DFT results

- beta-Y2Si2O7, substitutional Bi impurity at the Y site (BiY), 1 in 6: HSE06 hybrid DFT substitution energy E_sub 7.04 eV
- MgBiS2Br, (100) film, about 13 Å thick (on the ordered crystal's own axes), with La for the outermost Bi: DFT (PBEsol) valence band maximum below the vacuum level 3.82 eV
- Ni8AgCu4Sn3 [Pmmm], substitutional Cd impurity at the Sn site (CdSn) (site 1 of 2), 1 in 6: r2SCAN+rVV10 electronic density of states near the Fermi level (within about 0.4 eV) 0.473 states/eV per atom
- YPd2Au8 [C2/m], (100) surface, 21.6 Å film: WC vacuum work function 4.74 eV
- Cs3ClBr2 [P-3m1], (10-10) surface, 4.3 Å film: HISS valence band maximum below the vacuum level 6.15 eV
- Fe3Al5 [P4/mmm], (110) surface, 10.4 Å film: r2SCAN+rVV10 (remark: doubtful) electronic density of states near the Fermi level (within about 0.2 eV) 0.329 states/eV per atom, spin polarization near the Fermi level -48.90 %, largest single-site spin moment (m_max) 2.249 Bohr magnetons
- Zr3InC [Pm-3m], neutral B interstitial defect (B_i), 40-atom cell: r2SCAN meta-GGA electronic density of states near the Fermi level (within about 0.4 eV) 0.480 states/eV per atom
- W2SSe2Te [P3m1], substitutional Br impurity at the Se site (BrSe) (site 2 of 2), 1 in 8: r2SCAN+D3(BJ) lattice parameter a 3.331 Å, unit cell dimension c 13.20 Å, doped-site bond distance d_avg, averaged over the 3 nearest neighbours 2.669 Å, change in average atomic volume 0.749 %
- Ag4Sn [I4/m], (101) surface, 3.5 Å film: DFT-LDA electronic density of states near the Fermi level (within about 0.2 eV) 0.369 states/eV per atom
- beta-MoSi2 [P6222], substitutional Nb impurity at the Si site (NbSi), 1 in 18: r2SCAN meta-GGA substitution energy E_sub 2.24 eV
- LiLaSn2 [Cmcm], (001) surface, 11.3 Å film: HSE06 hybrid DFT vacuum work function 3.78 eV
- VNi6Ge6 [P6/mmm], (10-11) surface, 7.5 Å film: PBEsol+DMFT (remark: doubtful: the result may owe much to the strain of another method's geometry) long-time d-shell moment in the paramagnet (maximum over sites) 2.091 Bohr magnetons, largest instantaneous d-shell moment m_inst 2.691 Bohr magnetons